First-principles data

Formula & Symmetry & Case & Functional & Remark & Result \\
\hline
LaMn2GeSi & I4mm & no spin & DFT-PBEsol & - & density of states within about 0.4 eV of the Fermi level 1.370 states/eV per atom; energy relative to the ferromagnetic start 247.1 meV per Mn atom \\
W2Mo2CrN5 & P3m1 & - & GAM & - & volume 9.9 Å³ per atom \\
intermetallic ScMnPb & Pnma, No. 62 & - & PET-OMat-S (machine-learned potential) & - & bulk modulus 61 GPa \\
Ca3ScNSb2 & Immm, No. 71 & -0.5% uniaxial strain along [010] & BEEF-vdW & - & calculated band gap 0.00 eV \\
Sc4CSeS2 & F222, No. 22 & - & vdW-DF-C09 & doubtful: it includes the strain energy of another functional's geometry & energy relative to the I4/mmm order 23.24 meV/atom \\
lanthanum nickel manganese germanide (La2Ni3MnGe4) & P-4m2, No. 115 & - & DFT-PBEsol & - & bulk modulus 115 GPa \\
sodium thorium arsenide (Na2ThAs2) & P-3m1, No. 164 & - & DFT-PBEsol & - & formation energy -0.81 eV per atom \\
Ag3PSe4 & Pmn21, No. 31 & -0.8% biaxial strain in the (100) plane & hybrid DFT (HSE06) & doubtful: this method may have relaxed the cell to another structure than the given one & calculated smallest direct gap 1.409 eV; energy relative to the unstrained cell 0.850 meV/atom; mean in-plane stress, positive in tension -0.548 GPa \\
intermetallic GdCu2 & Imma, No. 74 & +3% biaxial strain in the (001) plane, other dimensions held & DFT-PBEsol & - & density of states within about 0.2 eV of the Fermi level 0.746 states/eV per atom; spin polarisation near the Fermi level -12.86 %; largest spin moment on one atom 7.024 μB; mean in-plane stress, positive in tension 4.854 GPa \\
lithium uranium oxide (Li3UO4) & I4/mmm, No. 139 & - & DFT (r2SCAN) & doubtful & electron effective mass 1.64 electron masses \\
rubidium barium chloride (RbBaCl3) & P4/mbm, No. 127 & - & PET-OMAD-S (machine-learned potential) & - & bulk modulus 19 GPa \\
manganese germanide (Mn2Ge) & P63/mmc, No. 194 & -3% uniaxial strain along [0001] & DFT (LDA) & - & calculated band gap 0.00 eV \\